First-principles data

Task: estimate the HSE06 result for the (010) surface of HfPtSi (P21/m) (7.8 Å film).
Answer: average DOS within approximately ±0.2 eV of the Fermi level 0.413 states/eV per atom

Task: estimate the HSE06 result for Au₅Ag₃In₆Sn₂ (Pmm2).
Answer: average DOS within approximately ±0.4 eV of the Fermi level 0.282 states/eV per atom

Task: estimate the PBEsol result for As substituting for P in CrPd5P (P4/mmm) (1 in 4).
Answer: average DOS within approximately ±0.4 eV of the Fermi level 0.708 states/eV per atom, near-EF spin polarization 72.34 %, cell spin magnetic moment 13.38 μ_B and maximum spin magnetic moment on a single atom 3.122 μ_B

Task: estimate the HSE06 result for the HgZn₃Te₄ (010) surface (Cm) (6.5 Å thick film).
Answer: computed direct gap Eg,dir 2.165 eV

Task: estimate the r2SCAN result for the neutral palladium vacancy in Zr₄RuPd (P4/mmm) (24-atom cell, chemical potentials of the pure elements).
Answer: formation energy 2.30 eV

Task: estimate the PBEsol result for the SmSF (100) surface (P4/nmm) (7.7 Å thick film).
Answer: net spin moment 1.67 μB/atom

Task: estimate the HSE06 result for AgTeSe₄ (P2/c) (remark: doubtful: it includes the strain energy of another functional's geometry).
Answer: formation enthalpy 0.12 eV per atom

Task: estimate the r2SCAN+D3(BJ) result for Ba2GeO2S2 (P21/m) (remark: doubtful).
Answer: hole effective mass (harmonic mean over directions) 1.067 m_e

Task: estimate the PBEsol result for Sc₅PdGa₄ (P4/mmm).
Answer: frequency of the lowest Γ-point optical mode (negative values denote imaginary frequencies) 67.10 cm^-1

Q: What does PBEsol give for the BaCo₂F₆ (112̄0) surface (P3̄1m) (10.6 Å thick film)?
A: The net spin moment is 0.67 μB/atom.

Task: estimate the MACE-MPA-0 (machine-learned potential) result for Ag₂Cr₂SnS₆ (C2/m).
Answer: formation enthalpy -0.45 eV per atom

Task: estimate the PET-OMAD-S (machine-learned potential) result for Ag4CdGe2S7 (Cc).
Answer: formation enthalpy -0.30 eV per atom

Task: estimate the PBEsol+SOC result for TiFe₂Ga (Fm3̄m).
Answer: average DOS within approximately ±0.2 eV of the Fermi level 0.909 states/eV per atom, maximum spin magnetic moment on a single atom 0.665 μ_B and largest single-atom μ_orb (magnitude) 0.042 μ_B

Q: What does HSE06 give for MgHgZn₂Te₄ (P3m1)?
A: The cell volume per atom is 31.8 Å³/atom.

Task: estimate the LDA result for a neutral Al vacancy (site 1 of 4) in ScAl2N3 (P3m1) (48-atom cell, from the pure elements) (remark: doubtful: it includes the strain energy of another functional's geometry).
Answer: formation energy 9.40 eV

Task: estimate the r2SCAN result for the perovskite YGaO₃ (100) surface (Pnma) (8.3 Å thick film).
Answer: surface energy 1.45 J m⁻²

Task: estimate the PBEsol result for the VMo (110) surface (Pm3̄m) (10.7 Å thick film).
Answer: surface energy 2.98 J m⁻²

Q: What does r2SCAN give for a substitutional cadmium impurity at the gallium site (site 1 of 2) in Ga₃Al₂N₅ (Imm2) (1 out of 15)?
A: The lattice parameter a is 3.149 Å, the b-axis length is 15.84 Å, the lattice constant c is 4.473 Å, the average of the 4 shortest interatomic distances from the doping site is 2.168 Å and the atomic volume change ΔΩ/Ω0 is 1.535 %.

Task: estimate the r2SCAN result for the wolframite-type iron(II) molybdate (001) surface (7.3 Å thick film).
Answer: mean nearest-neighbour distance 1.820 Å, height difference between the highest and lowest nuclei in the film 7.529 Å and minimum atomic pair distance r_min 1.692 Å

Q: What does HSE06+BSE give for CaTi2O4-type magnesium aluminum oxide?
A: The 589 nm refractive index with excitonic contributions included is 1.799.
Measurements on MgAl2O4 (Fd-3m) find a refractive index of 1.72 (mean index).

Q: What does PET-OMAD-S (machine-learned potential) give for Mg2AgInSe4 (Cm)?
A: The arithmetic mean of the Voigt and Reuss shear moduli is 12.73 GPa, the Hill-averaged Young's modulus is 34.88 GPa, the Poisson's ratio (Voigt–Reuss–Hill average) is 0.370, the polycrystalline longitudinal elastic wave velocity vl is 3.675 km s⁻¹, the speed of sound (shear waves, polycrystal) is 1.668 km s⁻¹ and the θD from the mean sound velocity is 187.5 K.

Q: What does r2SCAN+D3(BJ) give for a substitutional phosphorus impurity at the selenium site (site 2 of 2) in Ba₅SSe₄ (Immm) (1 out of 20)?
A: The energy of substitution is 3.35 eV.

Q: What does HSE06 give for the BaPdInGa (112̄0) surface (R3m) (6.7 Å thick film)?
A: The computed energy band gap is 0.00 eV.

Q: What does r2SCAN give for the (100) surface of VSnO4 (I41md) (9.8 Å film)?
A: The mean nearest-neighbour distance is 1.892 Å, the height difference between the highest and lowest nuclei in the film is 9.204 Å and the minimum atomic pair distance r_min is 1.670 Å.